Computed values

HSE06 predicts that ordered In₀.₈₇₅Al₀.₁₂₅P in F-43m has a formation energy of -0.37 eV per atom. LDA predicts that SiGe in P-6m2 (+1.2% shear strain between [0001] and [11-20]) has a lowest q = 0 optical phonon frequency ν_opt (minus sign if imaginary) of 61.24 cm-1. PET-MAD-S 1.6+D3(BJ) (machine-learned potential) predicts that ordered Mg₀.₂Cd₀.₈S₀.₄Se₀.₆ in R3m has a Hill shear modulus of 15.51 GPa, an E_VRH of 42.50 GPa, a second-order elastic constant C11 of 79.41 GPa, a second-order elastic constant C12 of 43.62 GPa, a second-order elastic constant C13 of 39.05 GPa and a second-order elastic constant C33 of 87.76 GPa. MACE-MPA-0 (machine-learned potential) gives alpha-titanium (-1% uniaxial strain along [11-20]) an energy relative to the unstrained structure of 0.411 meV atom⁻¹ and an axial stress under uniaxial loading (tensile positive) of -0.780 GPa. PET-OMAD-S (machine-learned potential) predicts that rhombohedral germanium telluride (+1.5% shear strain between [0001] and [1-100]) has a lowest q = 0 optical phonon frequency ν_opt (minus sign if imaginary) of 72.41 cm-1. GFN1-xTB (tight binding) gives rhombohedral graphite (carbon) in R-3m (+2% uniaxial strain along [11-20]) a lowest q = 0 optical phonon frequency ν_opt (minus sign if imaginary) of 771.5 cm-1. r²SCAN predicts that K₂TlVSe₄ in I-42m (+2% uniaxial strain along [001]) (remark: without LO-TO splitting) has a top zone-centre optical mode of 372 cm-1. r²SCAN predicts that K₂Ba₂BiSb in P-4m2 (2 + 2 superlattice) has an ε(0) of 9.2. r²SCAN+rVV10 predicts that Pb₂SnI₆ in R-3m has a formation energy of -0.94 eV per atom. PBEsol gives Ag₃PSe₄ in P-43m an atomic volume of 24.3 Å³/atom. optB88-vdW predicts that AlGaPN in I-4m2 (remark: doubtful: the cell and its end members may not have kept one structure) has a Ga₂PN–Al₂PN mixing energy (P4/mmm endmembers as reference) of 11.41 meV atom⁻¹. PET-OMat-S (machine-learned potential) predicts that Hf3Sc2Zn in P4/mmm has an atomic volume of 21.5 Å³/atom. r²SCAN+D4 gives Na₂CdCl₄ in Cmmm (on the lattice of Na2CdBr4) a lowest q = 0 optical phonon frequency ν_opt (minus sign if imaginary) of 59.22 cm-1, a relative permittivity εr (electronic contribution, averaged over directions) of 2.438 and a directionally averaged long-wavelength refractive index of 1.562. PBEsol predicts that Cu2CaSiS4 in I-42m has an ε(0) of 10.7. HSE06 gives RbSbTe2 in R-3m a computed bandgap energy of 1.14 eV. HSE06 gives Fr₂NaScBr₂Cl₄ in I4/mmm a computed lowest direct bandgap of 5.036 eV. PBEsol gives zinc oxide (ZnO) in P4₂/mnm a lowest q = 0 optical phonon frequency ν_opt (minus sign if imaginary) of 48.05 cm-1. PBEsol gives CaIn₄BiSb in Cm an average distance between Bi and its 12 nearest neighbours of 3.393 angstrom and an average distance between Sb and its 12 nearest neighbours of 3.375 angstrom. RPA@r²SCAN gives PtRuNi₂Si₂ in P4mm a formation energy of -0.47 eV per atom. r²SCAN predicts that In₂SnTe₃S₂ in P1 has a polycrystalline shear wave velocity of 1.396 km/s and an elastic-constant Debye temperature TD of 138.0 K. r²SCAN+SOC gives W₅Mo₄ in I4/mmm a DOS near EF (about ±0.2 eV) of 0.438 states/eV per atom. MACE-MPA-0 (machine-learned potential) gives SrGa₅ in P6/mmm (remark: without LO-TO splitting) a top zone-centre optical mode of 149 cm-1. HSE06 gives Rb₄Li₂BiSb in Amm2 (+3% uniaxial strain along [001]) an atomic volume of 41.2 Å³/atom. HSE06 gives ordered Be₂Zr₀.₅Ti₀.₅ in Immm (+1% biaxial strain in the (001) plane, other dimensions held) a lowest q = 0 optical phonon frequency ν_opt (minus sign if imaginary) of 103.7 cm-1. r²SCAN predicts that LuIr in P63/mmc (+1.2% uniaxial strain along [0001]) has a lattice parameter along the a axis of 4.296 angstrom, a lattice parameter c of 5.375 angstrom, a crystal density of 14.20 g/cm3, a ⟨dNN⟩ of 2.754 angstrom, a min. Ir–1NN distance of 2.687 angstrom and a maximum first-shell bond length around iridium of 2.821 angstrom. rVV10 gives ordered TiS₀.₄Se₁.₂Te₀.₄ in P3m1 (-1% biaxial strain in the (0001) plane) an atomic volume of 22.8 Å³/atom. r²SCAN predicts that Ga4AlP5 in I-4 has an atomic volume of 20.3 Å³/atom. HSE06 predicts that Ag₈SF₆ in R-3 has an atomic volume of 16.7 Å³/atom. HSE06 gives Ca4SrO5 in I4/m (remark: doubtful: it includes the strain energy of another functional's geometry) a formation energy of -2.93 eV per atom. r²SCAN+D3(BJ) gives GaGeP in P3m1 (+1.5% shear strain between [0001] and [11-20]) an energy relative to the unstrained structure of 0.751 meV atom⁻¹ and a τ_shear of 0.769 GPa. PBEsol predicts that K₂PdPt₂Te₄ in Fmmm (remark: doubtful: the cell and its end members may not have kept one structure) has a K₂Pt₃Te₄–K₂Pd₃Te₄ mixing energy (Fmmm endmembers as reference) of 2.940 meV atom⁻¹. PBEsol gives BaMg₂S₃ in Immm an electron effective mass m* of 0.43 m₀.